When Ti8MnCu3 (No. 123) is calculated with DFT-r2SCAN, the density of electronic states at ε_F is 0.61 per eV per atom. We ran DFT-r2SCAN on YAuOS (No. 17) and found that its ΔH_f is -2.2 eV per atom.